First-principles data

When a single vacancy adjacent to a substitutional Bi dopant in silicon (-1 charge state, spin-1, near-C_3v symmetry) is calculated with DD-PBE0 on HSE06 geometries (remark: such values missed their lab check; not corrected for spin contamination), the zero-field splitting D (spin-spin part only) is 479 MHz and the size of the zero-field splitting E (spin-spin part only) is 0.00 MHz.
When a substitutional Ga dopant in cubic diamond (carbon) (+1 charge state, spin-1, near-C_3v symmetry) is calculated with HSE06 hybrid DFT (remark: such values missed their lab check; probably depends on the cell's size; not corrected for spin contamination), the zero-field splitting D (spin-spin part only) is 1323 MHz and the size of the zero-field splitting E (spin-spin part only) is 0.00 MHz.
When a Sc dopant on a Hf site adjacent to a C dopant on an O site in monoclinic hafnium oxide [P2₁/c] (charge state +1, S = 1, O site with 3 Hf neighbors at 2.08 Å on average, approximate C1 symmetry) is calculated with DD-PBE0 on HSE06 geometries (remark: such values missed their lab check; the ground state is unsure; not corrected for spin contamination), the zero-field splitting D (spin-spin part only) is 16189 MHz and the size of the zero-field splitting E (spin-spin part only) is 167 MHz.
We ran r²SCAN on HSE06 geometries on a C dopant on an O site adjacent to a C dopant on an O site in corundum (alumina) (charge state 0, total spin 1, approximate point group C1) (remark: such values missed their lab check; not corrected for spin contamination; values under 150 MHz may be the supercell's) and found that its zero-field splitting D (spin-spin part only) is 8491 MHz and its size of the zero-field splitting E (spin-spin part only) is 77 MHz.